A nanosheet of lead titanium bromide PbTiBr₆ (+3.2% uniaxial strain along the shortest lattice vector, other dimensions fixed) was studied in DFT (LDA), where its mean distance to the nearest neighbour equals 2.543 Å, its height between the outermost atoms equals 2.962 Å, its shortest distance from Ti to its first shell of neighbours equals 2.484 Å and its longest distance from Ti to its first shell of neighbours equals 2.496 Å.
monoclinic In₆P₄SbAs (C2, No. 5) (sheared by +1.8% between the [100] and [010] axes) was studied in DFT-PBE, where its mean distance to the nearest neighbour equals 2.615 Å, its shortest distance from P to its first shell of neighbours equals 2.583 Å and its longest distance from P to its first shell of neighbours equals 2.624 Å.
Within DFT-PBEsol, Ge5Si3 (P3m1) (-2.4% uniaxial strain along [11-20], other dimensions held) is found to have a mean distance to the nearest neighbour of 2.383 Å, a shortest distance from Ge to its first shell of neighbours of 2.385 Å and a longest distance from Ge to its first shell of neighbours of 2.459 Å.
rhombohedral HfSi₃C₄ (R3m, No. 160) (same cell size and shape as TiSi₃C₄) was studied in DFT-PBEsol, where its mean distance to the nearest neighbour equals 1.880 Å and its mean distance from the Hf site to its 4 nearest neighbours equals 2.068 Å.
Within DFT-PBEsol, a nanosheet of Al₈Te₂Se₅S is found to have a mean distance to the nearest neighbour of 2.453 Å, a height between the outermost atoms of 5.247 Å, a lattice constant a of 3.795 Å, a lattice constant b of 13.08 Å and a mean distance from the Al site to its 4 nearest neighbours of 2.512 Å.
CoPdNi2Ge4 (Pm) (on the lattice of PtPdNi2Ge4) was studied in DFT (LDA), where its mean distance to the nearest neighbour equals 2.374 Å and its mean distance from the Co site to its 10 nearest neighbours equals 2.597 Å.
tetragonal magnesium mercury sulfide MgHgS₂ (P4̄m2, No. 115) (ε_biax = -3.6% in the (001) plane, all other strains zero) was studied in DFT-PBEsol, where its mean distance to the nearest neighbour equals 2.409 Å, its shortest distance from Mg to its first shell of neighbours equals 2.382 Å and its longest distance from Mg to its first shell of neighbours equals 2.382 Å.
Within DFT-PBEsol, tetragonal Mg₄NSbBr₂ (I4̄m2, No. 119) (same cell size and shape as Mg₄NSbCl₂) is found to have a mean distance to the nearest neighbour of 2.394 Å and a mean distance from the Br site to its 4 nearest neighbours of 2.647 Å.
SnGe3Si2N8 (Pm) (+3.6% biaxial strain in the (001) plane) was studied in DFT-r2SCAN (remark: doubtful: the cell may not be fully relaxed), where its mean distance to the nearest neighbour equals 1.810 Å, its shortest distance from Sn to its first shell of neighbours equals 1.950 Å and its longest distance from Sn to its first shell of neighbours equals 2.009 Å.
BiNb2SbS4 (P-3m1) (on the lattice of BiNb2AsS4) was studied in DFT-PBE, where its mean distance to the nearest neighbour equals 2.534 Å and its mean distance from the Sb site to its 2 nearest neighbours equals 2.691 Å.
orthorhombic W₃GeSi₅ (Imm2, No. 44) (sheared by +0.75% between the [100] and [001] axes) was studied in DFT-PBE, where its mean distance to the nearest neighbour equals 2.604 Å, its shortest distance from Ge to its first shell of neighbours equals 2.652 Å and its longest distance from Ge to its first shell of neighbours equals 2.698 Å.
Within DFT-PBE, a nanosheet of BiSbSe₃ is found to have a mean distance to the nearest neighbour of 2.864 Å, a height between the outermost atoms of 7.001 Å, a lattice constant a of 4.122 Å, a lattice constant b of 7.154 Å and a mean distance from the Se site to its first shell of neighbours of 2.955 Å.
Within DFT-PBE, W2NbC3 (P-3m1) (on the lattice of Ta2NbC3) is found to have a mean distance to the nearest neighbour of 2.220 Å and a mean distance from the W site to its 6 nearest neighbours of 2.225 Å.
orthorhombic barium strontium titanium oxide Ba₂SrTi₃O₉ (Cmmm, No. 65) (under uniaxial strain of +2.4% in the [100] direction, other dimensions fixed) was studied in DFT-r2SCAN, where its mean distance to the nearest neighbour equals 2.154 Å, its shortest distance from Ba to its first shell of neighbours equals 2.813 Å and its longest distance from Ba to its first shell of neighbours equals 2.877 Å.
Within DFT-PBEsol, a sheet of Sb2Se3 (+4% uniaxial strain along a shortest lattice vector, other dimensions held) is found to have a mean distance to the nearest neighbour of 2.699 Å, a height between the outermost atoms of 5.864 Å, a shortest distance from Sb to its first shell of neighbours of 2.607 Å and a longest distance from Sb to its first shell of neighbours of 3.024 Å.
orthorhombic perovskite CaRuO₃ (under uniaxial strain of +1.6% in the [100] direction, other dimensions fixed) was studied in DFT-PBEsol, where its mean distance to the nearest neighbour equals 2.047 Å, its shortest distance from Ca to its first shell of neighbours equals 2.289 Å and its longest distance from Ca to its first shell of neighbours equals 2.649 Å.
Within DFT-PBEsol, orthorhombic InAlPAs (Pmm2, No. 25) (sheared by +1.5% between the [100] and [001] axes) is found to have a mean distance to the nearest neighbour of 2.448 Å, a shortest distance from As to its first shell of neighbours of 2.460 Å and a longest distance from As to its first shell of neighbours of 2.607 Å.
1T-TiTe2 (P-3m1) (+3% biaxial strain in the (0001) plane, other dimensions held) was studied in PBE+D3(BJ), where its mean distance to the nearest neighbour equals 2.775 Å, its shortest distance from Te to its first shell of neighbours equals 2.775 Å and its longest distance from Te to its first shell of neighbours equals 2.775 Å.
Within DFT-PBEsol, rhombohedral PbMgSeTe (R3m, No. 160) (same cell size and shape as PbCdSeTe) is found to have a mean distance to the nearest neighbour of 2.936 Å and a mean distance from the Mg site to its 6 nearest neighbours of 2.911 Å.
Within DFT-PBEsol, 4H-Si (P63/mmc) (+3% biaxial strain in the (11-20) plane, other dimensions held) is found to have a mean distance to the nearest neighbour of 2.388 Å, a shortest distance from Si to its first shell of neighbours of 2.388 Å and a longest distance from Si to its first shell of neighbours of 2.434 Å.
Within DFT-PBE, a nanosheet of vanadium sulfide VS₂ is found to have a mean distance to the nearest neighbour of 2.354 Å, a height between the outermost atoms of 2.935 Å, a lattice constant a of 3.187 Å and a mean distance from the V site to its 6 nearest neighbours of 2.354 Å.
Fe5Ni (R-3m) (+1.6% biaxial strain in the (11-20) plane, other dimensions held) was studied in DFT-PBE, where its mean distance to the nearest neighbour equals 2.394 Å, its shortest distance from Ni to its first shell of neighbours equals 2.402 Å and its longest distance from Ni to its first shell of neighbours equals 2.414 Å.
cuprite (Cu₂O) (sheared by +4.5% between the [001] and [110] axes) was studied in DFT-PBEsol, where its mean distance to the nearest neighbour equals 1.830 Å, its shortest distance from Cu to its first shell of neighbours equals 1.828 Å and its longest distance from Cu to its first shell of neighbours equals 1.832 Å.
rock-salt GdBi (ε_biax = +1.6% in the (111) plane, all other strains zero) was studied in DFT-PBEsol, where its mean distance to the nearest neighbour equals 3.181 Å, its shortest distance from Bi to its first shell of neighbours equals 3.181 Å and its longest distance from Bi to its first shell of neighbours equals 3.181 Å.